Simulation summary

## As8S16 [P4]
r2SCAN+D4 results
formation energy: 0.06 eV/atom

## Cu1 Mg1 S3 Y1 [Cmcm]
HSE06 results
magnetic moment: 0.00 μB/atom

## Ga1 Ge5 Mn6 Tm1 [Cm]
r²SCAN results
formation energy: -0.28 eV/atom

## As2 Be1 K2 [C2/c]
HSEsol results
magnetic moment: 0.00 μB/atom